When Mg3InC (magnesium indium carbide) [Pm-3m, No. 221] is calculated with DFT-PBE, the near-Fermi-level density of states (DOS, window half-width ≈ 0.2 eV) is 0.320 states/eV per atom.

When RuIr [P-6m2] is calculated with optB88-vdW, the near-Fermi-level density of states (DOS, window half-width ≈ 0.2 eV) is 0.976 states/eV per atom and the avg. Fermi velocity vF is 5.107 10⁵ m/s.

We ran DFT (LDA) on intermetallic Li5Cd2 [R-3m, No. 166] and found that its near-Fermi-level density of states (DOS, window half-width ≈ 0.2 eV) is 0.419 states/eV per atom.

When Pt2CuAl [P3m1] is calculated with DFT-r2SCAN, the near-Fermi-level density of states (DOS, window half-width ≈ 0.2 eV) is 0.342 states/eV per atom, the avg. Fermi velocity vF is 6.617 10⁵ m/s, the modulus of rigidity (Hill average) is 72.80 GPa, the modulus of elasticity (Hill average) is 194.4 GPa, the elastic modulus C11 is 313.2 GPa and the elastic modulus C12 is 149.4 GPa.